Calculated properties

Formula, Case, Method, Remark, Zinc 2p3/2 ionisation energy referred to the adsorbate-free surface's vacuum level after calibration against a single measured line [eV]
bare amorphous InGaZnO4, "surface Zn atom (bonded to 3 O, and to F of the adsorbate; 1.8 Å below the adsorbate-free surface's top heavy atom) beside intact adsorbed ClF3, coverage 0.86 per nm²", HSE06 ΔSCF on r²SCAN+rVV10 geometries, "its lab check passed, but had no case like this; one small patch, and a learned potential made the glass; partly dissociated, with a bond stretched by over 18%; its calibration, in a metal, may not carry over; at best metastable, as a reacted form is lower", 1027.82
hydroxylated wurtzite ZnO(0001) with a bridging OH density of 5.6 × 10¹⁴ cm⁻², "surface Zn atom (bonded to 3 O, and to S of the adsorbate; 1.1 Å below the adsorbate-free surface's top heavy atom) beside reacted EtSH (split into C2H5S (on Zn) and H (on O)), coverage 0.92 per nm²", HSE06 ΔSCF on r²SCAN+rVV10 geometries, "its lab check passed, but had no case like this; the slab has an unscreened polarization field; the slab's own field lowers the top's lines by roughly 0.2 eV against the substrate's; its calibration, in a metal, may not carry over; other products may be lower", 1024.52